Computed values

PET-OMat-S (machine-learned potential) gives Au (Fm-3m) (+2.4% uniaxial strain along [110], other dimensions held) an energy relative to the unstrained cell of 4.128 meV/atom and a uniaxial stress, positive in tension of 2.873 GPa.
rSCAN gives CuGaSi<sub>2</sub>O<sub>6</sub> (R3, #146) a calculated band gap of 0.7 eV.
EV93 gives Ga2S2Te (I41md) (-1% biaxial strain in the (110) plane) (remark: doubtful) a hole mass (harmonic mean over directions) of 1.772 m_e.
DFT-PBEsol gives BaAg<sub>2</sub>As<sub>2</sub> (I4/mmm, #139) (under 4 GPa) a density of states within about 0.2 eV of the Fermi level of 0.401 states/eV per atom.